When Rh2BiSb (P2_1/m) is calculated with r2SCAN, the shear modulus is 48 GPa and the Young's modulus is 128 GPa.
When LiTaN2 (R-3m) (without spin polarization) is calculated with r2SCAN, the shear modulus is 104 GPa and the Young's modulus is 253 GPa.